Relaxed structures from a DFT study of interstitial B at the Σ9 (221)[1-10] symmetric tilt grain boundary in fluorite CoSi2

They can include metastable forms and reference structures, such as a clean host or a free molecule. Learned potentials proposed many of the starting structures, and made any amorphous part.

A slab (1 B, 84 Co and 168 Si atoms), relaxed in r2SCAN with the first 42 atoms held:
253
Lattice="11.276 0 0 0 11.276 0 0 0 37.57" pbc="T T F"
Si 0.838 6.887 16.794
Si 4.597 6.887 16.794
Si 8.356 6.887 16.794
Si 2.748 1.218 16.913
Si 6.507 1.218 16.913
Si 10.266 1.218 16.913
Co 0.875 2.453 17.428
Co 4.633 2.453 17.428
Co 8.392 2.453 17.428
Si 2.754 3.601 17.701
Si 6.513 3.601 17.701
Si 10.271 3.601 17.701
Si 0.875 9.292 17.97
Si 4.634 9.292 17.97
Si 8.392 9.292 17.97
Co 2.731 10.625 18.199
Co 6.49 10.625 18.199
Co 10.249 10.625 18.199
Si 0.838 0.519 18.541
Si 4.596 0.519 18.541
Si 8.355 0.519 18.541
Si 1.045 6.157 19.025
Si 4.804 6.157 19.025
Si 8.562 6.157 19.025
Co 2.91 4.987 19.367
Co 6.669 4.987 19.367
Co 10.427 4.987 19.367
Si 1.008 3.654 19.596
Si 4.766 3.654 19.596
Si 8.525 3.654 19.596
Si 2.888 9.239 19.865
Si 6.646 9.239 19.865
Si 10.405 9.239 19.865
Co 1.008 8.091 20.138
Co 4.767 8.091 20.138
Co 8.525 8.091 20.138
Si 2.893 6.856 20.653
Si 6.652 6.856 20.653
Si 10.41 6.856 20.653
Si 1.044 1.249 20.772
Si 4.803 1.249 20.772
Si 8.562 1.249 20.772
Si 2.654 5.072 6.499
Si 6.457 5.078 6.549
Si 10.107 5.229 6.573
Si 7.181 8.587 6.648
Co 4.557 6.33 6.809
Co 0.787 6.39 6.86
Co 8.18 6.584 7.008
Si 2.69 7.557 7.308
Si 10.218 7.666 7.313
Si 4.584 1.95 7.383
Si 0.804 1.966 7.369
Si 8.353 1.977 7.4
B 6.225 6.989 7.551
Co 2.689 3.173 7.683
Co 6.463 3.18 7.708
Co 10.199 3.253 7.687
Si 4.554 4.419 8.105
Si 0.819 4.471 8.11
Si 8.315 4.476 8.14
Si 2.719 10.048 8.146
Si 10.281 10.015 8.163
Si 6.466 10.175 8.172
Co 0.845 0.011 8.532
Co 4.583 0.015 8.548
Co 8.41 0.004 8.532
Si 2.709 1.28 8.994
Si 6.491 1.283 8.984
Si 10.257 1.308 8.973
Si 4.606 6.898 8.995
Si 0.872 6.92 9.055
Si 8.484 6.896 9.182
Co 6.56 8.097 9.21
Co 2.771 8.15 9.506
Co 10.3 8.145 9.573
Si 4.653 9.383 9.836
Si 2.73 3.772 9.895
Si 6.486 3.776 9.918
Si 10.254 3.778 9.914
Si 0.889 9.425 9.893
Si 8.396 9.413 9.878
Co 0.862 5.02 10.348
Co 4.607 5.037 10.326
Co 8.374 5.008 10.379
Si 8.379 0.623 10.746
Si 0.857 0.623 10.751
Si 4.609 0.626 10.75
Si 2.728 6.263 10.812
Si 6.489 6.278 10.761
Si 10.277 6.245 10.852
Co 2.734 1.881 11.208
Co 6.494 1.866 11.199
Co 10.252 1.874 11.196
Si 6.511 8.74 11.574
Si 0.853 3.13 11.665
Si 4.613 3.138 11.652
Si 8.37 3.119 11.672
Si 2.735 8.764 11.708
Si 10.261 8.775 11.74
Co 0.865 10.033 12.113
Co 4.645 9.991 12.052
Co 8.359 10.011 12.082
Si 2.762 11.265 12.512
Si 6.495 11.264 12.518
Si 10.244 11.271 12.521
Si 0.86 5.637 12.574
Si 4.614 5.639 12.551
Si 8.38 5.639 12.583
Co 2.738 6.884 13.035
Co 6.496 6.9 12.979
Co 10.255 6.885 13.057
Si 2.737 2.517 13.417
Si 6.493 2.517 13.412
Si 10.253 2.512 13.414
Si 4.619 8.152 13.43
Si 8.368 8.158 13.444
Si 0.859 8.156 13.45
Co 0.854 3.765 13.895
Co 4.615 3.771 13.884
Co 8.371 3.764 13.896
Si 6.492 5.026 14.35
Si 0.86 10.637 14.322
Si 4.621 10.626 14.284
Si 8.372 10.631 14.297
Si 2.734 5.013 14.37
Si 10.249 5.01 14.38
Co 2.745 0.619 14.712
Co 6.492 0.624 14.713
Co 10.254 0.621 14.719
Si 0.86 1.852 15.17
Si 4.617 1.859 15.168
Si 8.372 1.851 15.172
Si 2.728 7.503 15.219
Si 6.485 7.502 15.192
Si 10.242 7.507 15.231
Co 0.854 8.765 15.691
Co 4.612 8.762 15.679
Co 8.364 8.764 15.688
Si 2.738 10.015 16.05
Si 6.489 10.017 16.046
Si 10.247 10.014 16.05
Si 0.854 4.339 16.066
Si 4.613 4.339 16.059
Si 8.369 4.338 16.065
Co 2.72 5.629 16.671
Co 6.481 5.629 16.654
Co 10.239 5.63 16.678
Co 2.921 11.267 20.899
Co 6.679 11.266 20.904
Co 10.44 11.266 20.901
Si 2.91 4.378 21.517
Si 6.668 4.378 21.517
Si 10.427 4.378 21.517
Si 1.031 9.977 21.507
Si 4.79 9.977 21.507
Si 8.548 9.977 21.507
Co 1.033 3.125 21.88
Co 4.792 3.125 21.88
Co 8.55 3.125 21.88
Si 2.918 1.865 22.352
Si 6.677 1.865 22.352
Si 10.435 1.865 22.352
Si 1.027 7.499 22.4
Si 4.786 7.499 22.4
Si 8.544 7.5 22.4
Co 2.907 6.265 22.849
Co 6.666 6.265 22.849
Co 10.425 6.265 22.849
Si 1.03 5 23.25
Si 2.914 10.655 23.202
Si 6.672 10.655 23.203
Si 10.431 10.655 23.202
Si 4.788 5 23.25
Si 8.547 5 23.25
Co 1.036 9.41 23.681
Co 4.794 9.409 23.681
Co 8.553 9.41 23.682
Si 1.038 2.517 24.127
Si 4.796 2.517 24.127
Si 8.555 2.518 24.127
Si 2.914 8.157 24.156
Si 6.673 8.157 24.156
Si 10.432 8.158 24.156
Co 2.917 1.249 24.541
Co 6.676 1.249 24.541
Co 10.434 1.249 24.541
Si 1.038 0.004 25.013
Si 4.797 0.004 25.013
Si 8.555 0.004 25.013
Si 2.917 5.64 25.049
Si 6.676 5.64 25.049
Si 10.434 5.64 25.049
Co 1.039 4.391 25.461
Co 4.798 4.391 25.461
Co 8.556 4.391 25.461
Si 2.919 3.132 25.868
Si 6.677 3.132 25.869
Si 10.436 3.132 25.869
Si 1.039 8.775 25.915
Si 4.798 8.775 25.915
Si 8.557 8.775 25.915
Co 2.92 7.519 26.369
Co 6.678 7.519 26.368
Co 10.437 7.519 26.369
Si 2.921 0.626 26.764
Si 6.68 0.626 26.764
Si 10.439 0.626 26.764
Si 1.041 6.258 26.826
Si 4.8 6.258 26.826
Si 8.558 6.259 26.826
Co 1.044 10.67 27.237
Co 4.802 10.67 27.237
Co 8.561 10.67 27.237
Si 1.044 3.761 27.669
Si 4.803 3.761 27.669
Si 8.561 3.761 27.669
Si 2.923 9.416 27.672
Si 6.682 9.416 27.672
Si 10.441 9.416 27.672
Co 2.925 2.51 28.079
Co 6.684 2.51 28.079
Co 10.442 2.51 28.079
Si 1.046 1.271 28.56
Si 4.805 1.271 28.56
Si 8.563 1.271 28.56
Si 2.923 6.889 28.573
Si 6.682 6.889 28.573
Si 10.44 6.889 28.573
Co 1.044 5.611 29.04
Co 4.802 5.611 29.04
Co 8.561 5.611 29.04
Si 2.924 4.408 29.41
Si 6.682 4.408 29.41
Si 10.441 4.408 29.41
Si 1.045 10.064 29.468
Si 4.803 10.064 29.468
Si 8.562 10.064 29.468
Co 2.924 8.788 29.865
Co 6.683 8.788 29.865
Co 10.441 8.788 29.865
Si 1.045 7.57 30.193
Si 4.804 7.57 30.193
Si 8.563 7.57 30.193
Si 2.925 1.877 30.25
Si 6.684 1.877 30.251
Si 10.442 1.877 30.25
Co 1.045 0.69 30.763
Co 4.804 0.69 30.763
Co 8.563 0.69 30.763
Si 2.925 10.662 31.075
Si 6.684 10.662 31.075
Si 10.443 10.662 31.075

A slab (1 B, 84 Co and 168 Si atoms), relaxed in r2SCAN with the first 42 atoms held:
253
Lattice="11.276 0 0 0 11.276 0 0 0 37.57" pbc="T T F"
Si 0.838 6.887 16.794
Si 4.597 6.887 16.794
Si 8.356 6.887 16.794
Si 2.748 1.218 16.913
Si 6.507 1.218 16.913
Si 10.266 1.218 16.913
Co 0.875 2.453 17.428
Co 4.633 2.453 17.428
Co 8.392 2.453 17.428
Si 2.754 3.601 17.701
Si 6.513 3.601 17.701
Si 10.271 3.601 17.701
Si 0.875 9.292 17.97
Si 4.634 9.292 17.97
Si 8.392 9.292 17.97
Co 2.731 10.625 18.199
Co 6.49 10.625 18.199
Co 10.249 10.625 18.199
Si 0.838 0.519 18.541
Si 4.596 0.519 18.541
Si 8.355 0.519 18.541
Si 1.045 6.157 19.025
Si 4.804 6.157 19.025
Si 8.562 6.157 19.025
Co 2.91 4.987 19.367
Co 6.669 4.987 19.367
Co 10.427 4.987 19.367
Si 1.008 3.654 19.596
Si 4.766 3.654 19.596
Si 8.525 3.654 19.596
Si 2.888 9.239 19.865
Si 6.646 9.239 19.865
Si 10.405 9.239 19.865
Co 1.008 8.091 20.138
Co 4.767 8.091 20.138
Co 8.525 8.091 20.138
Si 2.893 6.856 20.653
Si 6.652 6.856 20.653
Si 10.41 6.856 20.653
Si 1.044 1.249 20.772
Si 4.803 1.249 20.772
Si 8.562 1.249 20.772
Si 2.747 5.024 6.49
Si 6.506 5.024 6.491
Si 10.265 5.024 6.491
Co 0.867 6.327 6.803
Co 4.626 6.327 6.803
Co 8.385 6.327 6.803
Si 2.747 7.515 7.316
Si 6.506 7.515 7.315
Si 10.264 7.515 7.316
Si 0.867 1.931 7.374
Si 4.626 1.931 7.374
Si 8.384 1.931 7.374
Co 2.746 3.149 7.701
Co 6.504 3.149 7.702
Co 10.263 3.149 7.702
Si 0.867 4.425 8.098
Si 4.625 4.425 8.098
Si 8.384 4.425 8.098
Si 2.746 10.045 8.156
Si 6.505 10.045 8.155
Si 10.263 10.045 8.155
Co 0.866 11.248 8.526
Co 4.625 11.248 8.526
Co 8.383 11.248 8.527
Si 2.745 1.25 8.993
Si 6.504 1.25 8.993
Si 10.263 1.25 8.993
Si 0.868 6.908 9.006
Si 4.627 6.908 9.006
Si 8.386 6.908 9.006
Co 2.747 8.147 9.487
Co 6.506 8.147 9.487
Co 10.265 8.147 9.487
Si 2.745 3.778 9.894
Si 6.504 3.778 9.894
Si 10.263 3.778 9.894
Si 0.867 9.398 9.897
Si 4.625 9.398 9.897
Si 8.384 9.398 9.897
Co 0.865 5.031 10.329
Co 4.624 5.031 10.329
Co 8.383 5.031 10.329
Si 0.863 0.62 10.74
Si 4.622 0.62 10.74
Si 8.381 0.62 10.74
Si 2.743 6.264 10.802
Si 6.502 6.264 10.802
Si 10.261 6.264 10.802
Co 2.741 1.88 11.197
Co 6.5 1.88 11.198
Co 10.259 1.88 11.198
Si 0.861 3.137 11.652
Si 4.62 3.137 11.652
Si 8.378 3.137 11.651
Si 2.74 8.77 11.697
Si 6.499 8.77 11.697
Si 10.258 8.77 11.697
Co 0.862 10.028 12.105
Co 4.62 10.028 12.105
Co 8.379 10.028 12.105
Si 2.741 0.001 12.517
Si 6.499 0.001 12.517
Si 10.258 0.001 12.517
Si 0.86 5.641 12.553
Si 4.619 5.641 12.553
Si 8.377 5.641 12.553
Co 2.738 6.886 13.026
Co 6.497 6.886 13.025
Co 10.256 6.886 13.025
Si 2.738 2.519 13.409
Si 6.496 2.519 13.41
Si 10.255 2.519 13.41
Si 0.857 8.155 13.439
Si 4.616 8.155 13.439
Si 8.374 8.155 13.439
Co 0.857 3.772 13.886
Co 4.615 3.772 13.886
Co 8.374 3.772 13.885
Si 0.859 10.638 14.316
Si 4.617 10.638 14.316
Si 8.376 10.638 14.316
Si 2.734 5.017 14.365
Si 6.493 5.017 14.365
Si 10.251 5.017 14.365
Co 2.738 0.627 14.716
Co 6.496 0.627 14.716
Co 10.255 0.627 14.717
Si 0.858 1.861 15.167
Si 4.617 1.861 15.167
Si 8.375 1.861 15.167
Si 2.727 7.503 15.214
Si 6.485 7.503 15.214
Si 10.244 7.503 15.214
Co 0.852 8.762 15.685
Co 4.61 8.762 15.685
Co 8.369 8.763 15.686
Si 2.733 10.017 16.049
Si 6.491 10.016 16.049
Si 10.25 10.016 16.049
Si 0.854 4.34 16.06
Si 4.613 4.34 16.06
Si 8.372 4.339 16.059
Co 2.722 5.629 16.669
Co 6.481 5.629 16.666
Co 10.239 5.629 16.667
Co 2.922 0 20.876
Co 6.681 11.27 20.881
Co 10.437 11.27 20.895
Si 2.906 4.381 21.522
Si 6.671 4.374 21.516
Si 10.43 4.379 21.52
Si 1.032 9.98 21.503
Si 4.788 9.98 21.501
Si 8.55 9.977 21.506
Co 1.031 3.124 21.886
Co 4.789 3.127 21.877
Co 8.556 3.124 21.882
Si 6.678 1.869 22.331
Si 2.917 1.864 22.355
Si 10.438 1.86 22.366
Si 1.028 7.5 22.402
Si 4.786 7.5 22.4
Si 8.546 7.498 22.399
Co 6.668 6.26 22.843
Co 2.908 6.268 22.859
Co 10.425 6.265 22.852
Si 2.911 10.658 23.186
Si 6.673 10.652 23.183
Si 10.435 10.653 23.199
Si 1.03 5 23.26
Si 4.787 4.997 23.261
Si 8.551 4.995 23.261
Co 1.039 9.414 23.676
Co 4.792 9.416 23.674
Co 8.554 9.411 23.683
Si 1.039 2.516 24.139
Si 4.791 2.519 24.124
Si 8.561 2.51 24.129
Si 6.672 8.149 24.152
Si 2.914 8.151 24.178
Si 10.437 8.152 24.165
Co 2.921 1.241 24.548
Co 6.671 1.249 24.504
Co 10.44 1.233 24.566
Si 6.676 5.612 25.032
Si 1.044 11.263 25.042
Si 4.792 11.265 25.028
Si 8.558 11.269 25.023
Si 10.431 5.643 25.057
Si 2.92 5.656 25.067
Co 1.039 4.394 25.475
Co 4.796 4.376 25.479
Co 8.558 4.373 25.478
Si 2.914 3.126 25.887
Si 6.679 3.121 25.878
Si 10.441 3.123 25.891
Si 1.032 8.774 25.887
Si 4.81 8.771 25.882
Si 8.558 8.771 25.908
Co 6.679 7.471 26.349
Co 2.928 7.543 26.411
Co 10.434 7.527 26.387
Si 6.665 0.634 26.648
Si 2.922 0.633 26.758
Si 10.443 0.61 26.791
Si 4.798 6.245 26.829
Si 8.563 6.244 26.835
Si 1.041 6.268 26.834
Co 1.061 10.634 27.276
Co 4.826 10.644 27.289
Co 8.515 10.661 27.276
Si 6.685 9.301 27.62
Si 1.039 3.806 27.695
Si 4.805 3.775 27.696
Si 8.545 3.756 27.693
Si 2.932 9.419 27.656
Si 10.426 9.404 27.706
Co 6.666 2.428 28.082
Co 2.893 2.521 28.11
Co 10.468 2.531 28.114
Si 4.726 1.309 28.548
Si 8.635 1.315 28.547
Si 1.038 1.257 28.569
Si 2.928 6.938 28.598
Si 6.683 6.874 28.573
Si 10.428 6.891 28.585
Co 6.681 0.019 28.936
Co 8.545 5.61 29.049
Co 1.083 5.679 29.073
Co 4.773 5.651 29.069
Si 2.917 4.391 29.391
Si 6.658 4.362 29.421
Si 10.468 4.431 29.418
Si 1.06 10.013 29.459
Si 4.689 9.953 29.472
Si 8.615 9.978 29.498
Co 6.625 8.826 29.848
B 2.911 8.745 29.943
Co 10.5 8.77 29.933
Si 8.544 7.568 30.22
Si 2.928 1.797 30.274
Si 10.459 1.815 30.299
Si 1.097 7.571 30.285
Si 4.797 7.552 30.256
Si 6.629 1.998 30.373
Co 1.066 0.572 30.744
Co 4.827 0.561 30.682
Co 8.493 0.652 30.693
Si 2.933 10.62 31.116
Si 10.393 10.715 31.092
Si 6.713 10.601 31.227

A slab (84 Co and 168 Si atoms), relaxed in r2SCAN with the first 42 atoms held:
252
Lattice="11.276 0 0 0 11.276 0 0 0 37.57" pbc="T T F"
Si 0.838 6.887 16.794
Si 4.597 6.887 16.794
Si 8.356 6.887 16.794
Si 2.748 1.218 16.913
Si 6.507 1.218 16.913
Si 10.266 1.218 16.913
Co 0.875 2.453 17.428
Co 4.633 2.453 17.428
Co 8.392 2.453 17.428
Si 2.754 3.601 17.701
Si 6.513 3.601 17.701
Si 10.271 3.601 17.701
Si 0.875 9.292 17.97
Si 4.634 9.292 17.97
Si 8.392 9.292 17.97
Co 2.731 10.625 18.199
Co 6.49 10.625 18.199
Co 10.249 10.625 18.199
Si 0.838 0.519 18.541
Si 4.596 0.519 18.541
Si 8.355 0.519 18.541
Si 1.045 6.157 19.025
Si 4.804 6.157 19.025
Si 8.562 6.157 19.025
Co 2.91 4.987 19.367
Co 6.669 4.987 19.367
Co 10.427 4.987 19.367
Si 1.008 3.654 19.596
Si 4.766 3.654 19.596
Si 8.525 3.654 19.596
Si 2.888 9.239 19.865
Si 6.646 9.239 19.865
Si 10.405 9.239 19.865
Co 1.008 8.091 20.138
Co 4.767 8.091 20.138
Co 8.525 8.091 20.138
Si 2.893 6.856 20.653
Si 6.652 6.856 20.653
Si 10.41 6.856 20.653
Si 1.044 1.249 20.772
Si 4.803 1.249 20.772
Si 8.562 1.249 20.772
Si 2.748 5.024 6.491
Si 6.506 5.024 6.491
Si 10.265 5.024 6.491
Co 0.868 6.328 6.803
Co 4.626 6.328 6.803
Co 8.385 6.328 6.803
Si 2.747 7.515 7.316
Si 6.506 7.515 7.316
Si 10.265 7.515 7.316
Si 0.867 1.932 7.374
Si 4.626 1.932 7.374
Si 8.385 1.932 7.374
Co 2.746 3.15 7.701
Co 6.505 3.15 7.701
Co 10.263 3.15 7.701
Si 0.867 4.425 8.098
Si 4.625 4.425 8.098
Si 8.384 4.426 8.098
Si 2.746 10.045 8.156
Si 6.505 10.045 8.156
Si 10.263 10.045 8.156
Co 0.866 11.248 8.526
Co 4.625 11.248 8.526
Co 8.383 11.248 8.527
Si 2.746 1.25 8.993
Si 6.504 1.25 8.993
Si 10.263 1.25 8.993
Si 0.869 6.908 9.006
Si 4.627 6.908 9.006
Si 8.386 6.908 9.006
Co 2.748 8.148 9.487
Co 6.506 8.148 9.487
Co 10.265 8.148 9.487
Si 2.745 3.777 9.894
Si 6.504 3.778 9.894
Si 10.263 3.777 9.894
Si 0.867 9.398 9.897
Si 4.625 9.398 9.897
Si 8.384 9.398 9.897
Co 0.865 5.031 10.329
Co 4.624 5.031 10.329
Co 8.383 5.031 10.329
Si 0.864 0.62 10.74
Si 4.622 0.62 10.74
Si 8.381 0.62 10.741
Si 2.744 6.264 10.802
Si 6.502 6.264 10.802
Si 10.261 6.264 10.802
Co 2.742 1.88 11.198
Co 6.5 1.88 11.198
Co 10.259 1.88 11.198
Si 0.861 3.137 11.652
Si 4.62 3.137 11.652
Si 8.379 3.137 11.652
Si 2.74 8.77 11.697
Si 6.499 8.77 11.697
Si 10.258 8.77 11.698
Co 0.862 10.028 12.105
Co 4.62 10.028 12.105
Co 8.379 10.028 12.105
Si 2.741 0.001 12.517
Si 6.499 0.001 12.517
Si 10.258 0.001 12.517
Si 0.86 5.641 12.553
Si 4.619 5.641 12.553
Si 8.377 5.641 12.553
Co 2.739 6.886 13.025
Co 6.497 6.886 13.025
Co 10.256 6.886 13.025
Si 2.738 2.519 13.41
Si 6.497 2.519 13.41
Si 10.255 2.519 13.41
Si 0.857 8.155 13.439
Si 4.616 8.155 13.439
Si 8.375 8.155 13.439
Co 0.857 3.772 13.886
Co 4.615 3.772 13.886
Co 8.374 3.772 13.885
Si 0.859 10.637 14.316
Si 4.618 10.638 14.316
Si 8.376 10.637 14.316
Si 2.734 5.017 14.365
Si 6.493 5.017 14.365
Si 10.251 5.017 14.365
Co 2.738 0.627 14.717
Co 6.496 0.627 14.717
Co 10.255 0.627 14.717
Si 0.858 1.861 15.167
Si 4.617 1.861 15.167
Si 8.375 1.861 15.167
Si 2.727 7.503 15.214
Si 6.485 7.503 15.214
Si 10.244 7.503 15.214
Co 0.852 8.762 15.686
Co 4.61 8.763 15.685
Co 8.369 8.762 15.686
Si 2.732 10.016 16.049
Si 6.491 10.016 16.049
Si 10.25 10.016 16.049
Si 0.854 4.34 16.06
Si 4.613 4.34 16.06
Si 8.372 4.339 16.059
Co 2.722 5.629 16.668
Co 6.481 5.629 16.666
Co 10.24 5.63 16.668
Co 2.921 11.272 20.883
Co 6.68 11.268 20.886
Co 10.439 11.268 20.899
Si 2.906 4.386 21.523
Si 6.67 4.374 21.515
Si 10.429 4.379 21.519
Si 1.032 9.976 21.511
Si 4.788 9.976 21.506
Si 8.549 9.977 21.506
Co 1.032 3.125 21.885
Co 4.787 3.128 21.877
Co 8.555 3.124 21.881
Si 6.676 1.869 22.33
Si 2.917 1.863 22.352
Si 10.438 1.861 22.362
Si 1.026 7.502 22.402
Si 4.786 7.501 22.4
Si 8.545 7.5 22.399
Co 6.666 6.261 22.839
Co 10.425 6.267 22.849
Co 2.907 6.275 22.866
Si 6.671 10.65 23.186
Si 10.434 10.65 23.199
Si 2.91 10.65 23.185
Si 1.03 5.003 23.255
Si 4.785 5 23.257
Si 8.55 4.999 23.253
Co 1.037 9.409 23.692
Co 4.789 9.41 23.686
Co 8.553 9.412 23.684
Si 1.038 2.518 24.133
Si 4.786 2.521 24.12
Si 8.557 2.51 24.125
Si 2.912 8.15 24.192
Si 6.673 8.149 24.153
Si 10.433 8.151 24.17
Co 2.917 1.23 24.538
Co 6.664 1.249 24.501
Co 10.439 1.231 24.559
Si 6.672 5.62 25.029
Si 1.039 11.266 25.043
Si 4.789 11.265 25.029
Si 8.555 11.273 25.019
Si 2.917 5.669 25.076
Si 10.428 5.651 25.055
Co 1.039 4.406 25.466
Co 4.792 4.388 25.472
Co 8.553 4.383 25.468
Si 2.911 3.131 25.846
Si 6.674 3.13 25.865
Si 10.439 3.138 25.859
Si 1.03 8.771 25.909
Si 4.803 8.773 25.9
Si 8.557 8.777 25.909
Co 6.679 7.477 26.35
Co 2.924 7.546 26.447
Co 10.428 7.528 26.393
Si 6.665 0.639 26.647
Si 2.921 0.612 26.749
Si 10.445 0.609 26.785
Si 4.799 6.244 26.834
Si 8.561 6.247 26.824
Si 1.034 6.263 26.84
Co 1.059 10.632 27.291
Co 4.829 10.646 27.297
Co 8.512 10.673 27.271
Si 6.69 9.312 27.618
Si 1.05 3.806 27.693
Si 4.792 3.78 27.691
Si 8.542 3.774 27.685
Si 2.936 9.432 27.698
Si 10.415 9.414 27.708
Co 2.896 2.504 28.022
Co 10.461 2.539 28.05
Co 6.665 2.44 28.056
Si 1.032 1.292 28.546
Si 4.72 1.33 28.529
Si 8.633 1.336 28.531
Si 2.927 6.922 28.637
Si 6.69 6.883 28.576
Si 10.431 6.895 28.603
Co 6.663 0.027 28.937
Co 8.549 5.626 29.04
Co 1.081 5.645 29.078
Co 4.778 5.633 29.073
Si 6.671 4.369 29.414
Si 10.452 4.404 29.435
Si 2.921 4.325 29.463
Si 4.638 9.965 29.532
Si 8.612 10.031 29.501
Si 1.055 10.071 29.501
Co 6.647 8.867 29.849
Co 10.475 8.821 29.942
Si 0.961 7.521 30.227
Si 4.918 7.515 30.217
Si 8.544 7.586 30.206
Si 10.432 1.938 30.291
Si 2.94 1.978 30.283
Si 6.647 2.068 30.354
Co 4.877 0.638 30.66
Co 1.026 0.678 30.721
Co 8.486 0.718 30.68
Si 10.381 10.8 31.074
Si 6.736 10.65 31.244
Si 2.946 10.969 31.181
